First-principles data

When the (11-20) surface of AlCu (P-6m2) (9.8 Å film) is calculated with DFT (PBEsol) (remark: doubtful: it includes the strain energy of another functional's geometry), the surface energy γ is 1.25 J m⁻².

When Ti₄CN₃(010) surface (C2/m) (thickness t = 4.5 Å) is calculated with r2SCAN meta-GGA (remark: doubtful: it includes the strain energy of another functional's geometry), the surface energy γ is 3.35 J m⁻².